[DD-r2SCAN] cubic BAs (space group F-43m), Cr on B's site, in its lowest form at each charge (remark: not checked against measurements): relaxation volume (charge -1, Fermi level at the valence band top) = 17.0 Å³, relaxation volume (charge -1, Fermi level at the conduction band bottom) = 18.0 Å³, slope of the formation energy with tensile biaxial strain in the (001) plane (charge -1, Fermi level at the valence band top) = -236 meV/%, slope of the formation energy with tensile strain under uniaxial stress along [110] (charge -1, Fermi level at the valence band top, minimum over orientations) = -155 meV/%, slope of the formation energy with tensile strain under uniaxial stress along [110] (charge -1, Fermi level at the valence band top, maximum over orientations) = -77 meV/%
[DD-r2SCAN] zinc-blende GaAs (space group F-43m), Ga on As's site next to S on As's site, in its lowest form at each charge (remark: the spin is unsure): relaxation volume (charge +1, Fermi level at the valence band top) = 2.4 Å³, relaxation volume (charge +1, Fermi level at the conduction band bottom) = 20.6 Å³, slope of the formation energy with tensile biaxial strain in the (001) plane (charge +1, Fermi level at the valence band top, minimum over orientations) = -27 meV/%, slope of the formation energy with tensile biaxial strain in the (001) plane (charge +1, Fermi level at the valence band top, maximum over orientations) = -6 meV/%, slope of the formation energy with tensile strain under uniaxial stress along [110] (charge +1, Fermi level at the valence band top, minimum over orientations) = -39 meV/%, slope of the formation energy with tensile strain under uniaxial stress along [110] (charge +1, Fermi level at the valence band top, maximum over orientations) = 12 meV/%
[DFT-HSE06] bromellite (BeO), F_O–V_O complex, lowest-energy configuration for each charge state (remark: not checked against measurements): relaxation volume (charge +1, Fermi level at the valence band top) = 0.2 Å³, relaxation volume (charge +1, Fermi level at the conduction band bottom) = 8.2 Å³, slope of the formation energy with tensile biaxial strain in the (001) plane (charge +1, Fermi level at the valence band top) = 66 meV/%, slope of the formation energy with tensile strain under uniaxial stress along [100] (charge +1, Fermi level at the valence band top, minimum over orientations) = 18 meV/%, slope of the formation energy with tensile strain under uniaxial stress along [100] (charge +1, Fermi level at the valence band top, maximum over orientations) = 28 meV/%
[DD-r2SCAN] diamond-cubic Ge, Sb_Ge–F_i complex, lowest-energy configuration for each charge state: relaxation volume (charge 0) = 17.1 Å³, slope of the formation energy with tensile biaxial strain in the (001) plane (charge 0) = -103 meV/%, slope of the formation energy with tensile strain under uniaxial stress along [110] (charge 0) = -50 meV/%